Li9W11N20 [C2/m] was studied in r2SCAN, where its enthalpy of formation equals -0.79 eV atom⁻¹.

Within r2SCAN+U, Mg2VO3 [Immm] is found to have an enthalpy of formation of -2.74 eV atom⁻¹.

Cs3Sr2Ta3O10 [I4/mmm] was studied in r2SCAN+rVV10, where its enthalpy of formation equals -2.92 eV atom⁻¹.

ThSiC2 [P2_1/c] (NM calculation) was studied in r2SCAN, where its enthalpy of formation equals -0.14 eV atom⁻¹.